r²SCAN+rVV10 predicts that CsZnBi [No. 194] has a net magnetic moment μ of 0.00 μ_B/atom.